According to DFT (r2SCAN), the (101) surface of SmPd2Ge2 (I4/mmm) (ending in Pd over Ge and, on the other side, ending in Sm over Pd) has an average surface energy of 1.36 J m⁻² and a mean tensile surface stress τ (in-plane average) of 0.8 N/m.
According to r2SCAN+rVV10, a (111)-oriented cubic ThAs surface (Fm-3m) (outermost layer As, subsurface Th and, on the other side, outermost layer Th, subsurface As) has an average surface energy of 2.20 J m⁻² and a mean tensile surface stress τ (in-plane average) of 0.1 N/m.
At the DFT (r2SCAN) level, a (001)-oriented monoclinic Co5Ga surface (C2/m) (outermost layer 3 Co, subsurface Co2Ga and, on the other side, outermost layer Co2Ga, subsurface 3 Co) shows an average surface energy of 1.98 J m⁻² and a mean tensile surface stress τ (in-plane average) of 4.0 N/m.
According to DFT (r2SCAN), the (001) surface of Co2Ir (Cm) (ending in Co over Ir and Co and, on the other side, ending in Ir over Co and Co) has an average surface energy of 2.38 J m⁻² and a mean tensile surface stress τ (in-plane average) of 3.6 N/m.
At the DFT (r2SCAN) level, the (010) surface of YPt2Si (Pnma) (ending in half a plane of Pt over Pt and, on the other side, ending in half a plane of Pt over YSi) shows an average surface energy of 1.87 J m⁻² and a mean tensile surface stress τ (in-plane average) of -0.1 N/m.
At the DFT (r2SCAN) level, the (20-1) surface of Tc2P3 (C2/m) (ending in half a plane of TcP over P and, on the other side, ending in half a plane of TcP over TcP) shows an average surface energy of 1.90 J m⁻² and a mean tensile surface stress τ (in-plane average) of 0.3 N/m.
According to DFT (r2SCAN), a (011)-oriented monoclinic MgZn3S4 surface (Pm) (outermost layer MgZnS2, subsurface Zn2S2 and, on the other side, outermost layer Zn2S2, subsurface MgZnS2) has an average surface energy of 0.51 J m⁻² and a mean tensile surface stress τ (in-plane average) of 0.1 N/m.
At the DFT (r2SCAN) level, a (101)-oriented tetragonal Ti3Ge surface (I-4) (outermost layer Ti, subsurface Ti and Ti and, on the other side, outermost layer Ge, subsurface Ti) shows an average surface energy of 1.89 J m⁻² and a mean tensile surface stress τ (in-plane average) of 1.1 N/m.